DFT results

HSE06 hybrid DFT predicts that a (010)-oriented surface of monoclinic Ba2CaUO6 (P21/c) (6.1 Å thick) has a mean distance to the nearest neighbour of 2.102 Å, a distance between the film's outermost nuclei of 4.977 Å and a shortest distance between two atoms of 1.920 Å.
DFT (PBEsol) predicts that a (100)-oriented surface of tetragonal LaPdSb2 (P4/nmm) (8.9 Å thick) has a mean distance to the nearest neighbour of 2.812 Å, a distance between the film's outermost nuclei of 7.402 Å and a shortest distance between two atoms of 2.614 Å.
DFT (PBEsol) predicts that a (101)-oriented surface of tetragonal Fe4Pt5Ni4 (I4/m) (10.3 Å thick) has a mean distance to the nearest neighbour of 2.479 Å, a distance between the film's outermost nuclei of 9.815 Å and a shortest distance between two atoms of 2.388 Å.
r2SCAN meta-GGA predicts that the (10-10) surface of PdNiF6 (R-3) (4.3 Å film) has a mean distance to the nearest neighbour of 1.875 Å, a distance between the film's outermost nuclei of 4.426 Å and a shortest distance between two atoms of 1.755 Å.
r2SCAN meta-GGA predicts that a (001)-oriented surface of tetragonal MgZrSn (P4/nmm) (7.8 Å thick) has a mean distance to the nearest neighbour of 2.923 Å, a distance between the film's outermost nuclei of 5.299 Å and a shortest distance between two atoms of 2.922 Å.
HSE06 hybrid DFT predicts that a (100)-oriented surface of orthorhombic ordered AlP0.5As0.5 (Pca21) (6.8 Å thick) has a mean distance to the nearest neighbour of 2.355 Å, a distance between the film's outermost nuclei of 6.284 Å and a shortest distance between two atoms of 2.302 Å.
HSE06 hybrid DFT gives a (10-10)-oriented surface of hexagonal Tl3OAt (P63/mmc) (12.4 Å thick) a mean distance to the nearest neighbour of 2.749 Å, a distance between the film's outermost nuclei of 10.24 Å and a shortest distance between two atoms of 2.485 Å.
r2SCAN meta-GGA gives a (110)-oriented surface of tetragonal Ta2Co2AlSb (I-42d) (4.1 Å thick) a mean distance to the nearest neighbour of 2.355 Å, a distance between the film's outermost nuclei of 2.782 Å and a shortest distance between two atoms of 2.249 Å.
DFT (PBEsol) gives the (010) surface of MgCu2O3 (Pmmn) (18.7 Å film) a mean distance to the nearest neighbour of 1.952 Å, a distance between the film's outermost nuclei of 16.83 Å and a shortest distance between two atoms of 1.895 Å.
r2SCAN meta-GGA predicts that a (10-10)-oriented surface of hexagonal TaCrAlC (P63mc) (10.3 Å thick) has a mean distance to the nearest neighbour of 2.187 Å, a distance between the film's outermost nuclei of 9.254 Å and a shortest distance between two atoms of 1.957 Å.
r2SCAN meta-GGA predicts that a (100)-oriented surface of tetragonal PdTl2Br2Cl4 (I4/mmm) (13.9 Å thick) has a mean distance to the nearest neighbour of 2.593 Å, a distance between the film's outermost nuclei of 13.78 Å and a shortest distance between two atoms of 2.314 Å.
r2SCAN meta-GGA predicts that a (100)-oriented surface of monoclinic Hf2Ni2Zn3 (C2/m) (4.1 Å thick) has a mean distance to the nearest neighbour of 2.383 Å, a distance between the film's outermost nuclei of 2.502 Å and a shortest distance between two atoms of 2.301 Å.
r2SCAN meta-GGA gives a (010)-oriented surface of orthorhombic Au5Cu (Cmmm) (12.2 Å thick) a mean distance to the nearest neighbour of 2.783 Å, a distance between the film's outermost nuclei of 9.931 Å and a shortest distance between two atoms of 2.757 Å.
r2SCAN meta-GGA gives a (010)-oriented surface of orthorhombic Pb5SSe2Te2 (Imm2) (9.3 Å thick) a mean distance to the nearest neighbour of 2.966 Å, a distance between the film's outermost nuclei of 6.505 Å and a shortest distance between two atoms of 2.832 Å.
r2SCAN+D3(BJ) predicts that a 2D slab of monoclinic Hf2VTe6 (C2/m) (layer count 1) has a mean distance to the nearest neighbour of 2.817 Å, a height between the outermost atoms of 3.587 Å, a lattice constant a of 3.841 Å and a lattice constant b of 20.11 Å.
DFT (PBEsol) gives a (100)-oriented surface of tetragonal TbTiSi (P4/nmm) (6.0 Å thick) a mean distance to the nearest neighbour of 2.689 Å, a distance between the film's outermost nuclei of 3.959 Å and a shortest distance between two atoms of 2.559 Å.
DFT (PBEsol) gives a (001)-oriented slab of Ni4S (thickness ~10 Å, Pd replacing the outermost Ni atoms) a mean distance to the nearest neighbour of 2.162 Å, a height between the outermost atoms of 9.375 Å and a distance from a replaced site to the nearest atom of the rest of the film of 2.213 Å.
r2SCAN meta-GGA predicts that a (010)-oriented surface of monoclinic CuInGa3 (P21/m) (7.8 Å thick) has a mean distance to the nearest neighbour of 2.539 Å, a distance between the film's outermost nuclei of 6.354 Å and a shortest distance between two atoms of 2.426 Å.
r2SCAN meta-GGA predicts that a (10-11)-oriented surface of rhombohedral Pt2PdSi4 (R-3m) (9.9 Å thick) has a mean distance to the nearest neighbour of 2.424 Å, a distance between the film's outermost nuclei of 8.230 Å and a shortest distance between two atoms of 2.381 Å.
DFT (PBEsol) predicts that the (11-20) surface of Ru2CoNi (R-3m) (7.8 Å film) has a mean distance to the nearest neighbour of 2.450 Å, a distance between the film's outermost nuclei of 6.219 Å and a shortest distance between two atoms of 2.399 Å.
r2SCAN meta-GGA predicts that a (100)-oriented surface of tetragonal PdGaAl (I4mm) (5.0 Å thick) has a mean distance to the nearest neighbour of 2.620 Å, a distance between the film's outermost nuclei of 3.508 Å and a shortest distance between two atoms of 2.584 Å.
r2SCAN meta-GGA predicts that the (010) surface of CoPS (P21/c) (10.7 Å film) has a mean distance to the nearest neighbour of 2.152 Å, a distance between the film's outermost nuclei of 9.532 Å and a shortest distance between two atoms of 2.114 Å.
r2SCAN meta-GGA gives a (100)-oriented surface of marcasite-type NiSe2 (4.8 Å thick) a mean distance to the nearest neighbour of 2.293 Å, a distance between the film's outermost nuclei of 4.291 Å and a shortest distance between two atoms of 2.292 Å.
r2SCAN meta-GGA gives a (0001)-oriented surface of hexagonal MoZn3 (P63/mmc) (6.6 Å thick) a mean distance to the nearest neighbour of 2.618 Å, a distance between the film's outermost nuclei of 4.630 Å and a shortest distance between two atoms of 2.570 Å.
r2SCAN meta-GGA gives the (11-20) surface of PbCdSTe (R3m) (4.2 Å film) a mean distance to the nearest neighbour of 2.626 Å, a distance between the film's outermost nuclei of 2.789 Å and a shortest distance between two atoms of 2.514 Å.
DFT (PBEsol) gives a (10-10)-oriented surface of trigonal Ti3IrCo2 (P-3m1) (7.3 Å thick) a mean distance to the nearest neighbour of 2.433 Å, a distance between the film's outermost nuclei of 5.970 Å and a shortest distance between two atoms of 2.280 Å.
r2SCAN meta-GGA predicts that a (100)-oriented surface of tetragonal Hf2CN (P4/nmm) (6.4 Å thick) has a mean distance to the nearest neighbour of 2.144 Å, a distance between the film's outermost nuclei of 4.709 Å and a shortest distance between two atoms of 2.096 Å.
DFT (PBEsol) predicts that a (100)-oriented surface of tetragonal LiBaBi (P4/nmm) (10.0 Å thick) has a mean distance to the nearest neighbour of 3.013 Å, a distance between the film's outermost nuclei of 7.571 Å and a shortest distance between two atoms of 2.766 Å.
r2SCAN meta-GGA gives a (110)-oriented surface of tetragonal ordered Nb2W0.5Mo2.5 (P4/mmm) (9.0 Å thick) a mean distance to the nearest neighbour of 2.703 Å, a distance between the film's outermost nuclei of 6.731 Å and a shortest distance between two atoms of 2.609 Å.
r2SCAN meta-GGA predicts that a (10-10)-oriented surface of trigonal GaAl2N3 (P31m) (9.4 Å thick) has a mean distance to the nearest neighbour of 1.853 Å, a distance between the film's outermost nuclei of 7.807 Å and a shortest distance between two atoms of 1.786 Å.
r2SCAN meta-GGA gives the (100) surface of Fe4CoPt3 (I4/mmm) (3.8 Å film) a mean distance to the nearest neighbour of 2.563 Å, a distance between the film's outermost nuclei of 2.232 Å and a shortest distance between two atoms of 2.508 Å.
r2SCAN meta-GGA gives a (010)-oriented surface of orthorhombic HfSb2 (Pnnm) (18.7 Å thick) a mean distance to the nearest neighbour of 2.933 Å, a distance between the film's outermost nuclei of 18.07 Å and a shortest distance between two atoms of 2.887 Å.